First-principles data

With binary-encounter-Bethe (BEB) theory on G0W0 levels//ωB97X-D3(BJ), we obtain for gaseous Cu(nacnac)(CNMe) (name: (N,N'-dimethyl-2,4-pentanediiminato)(methyl isocyanide)copper) (remark: not checked against measurements) an ionization rate constant K_iz for Maxwellian electrons at T_e = 2 eV of 2.3e-15 m³/s, an ionization rate constant K_iz for Maxwellian electrons at T_e = 3 eV of 1.2e-14 m³/s, an ionization rate constant K_iz for Maxwellian electrons at T_e = 5 eV of 5.7e-14 m³/s and an ionization rate constant K_iz for Maxwellian electrons at T_e = 10 eV of 2.6e-13 m³/s.